Simulation summary

[PBEsol] ZrNbCN (#25), Se_{N} (next to 4 Nb and 2 Zr), 1 in 8: density of states within about 0.4 eV of the Fermi level = 0.287 states/eV per atom
[HSEsol] Pt2SSe2Te (#6), P_{Te} (site 2 of 2), 1 in 4: density of states within about 0.4 eV of the Fermi level = 0.134 states/eV per atom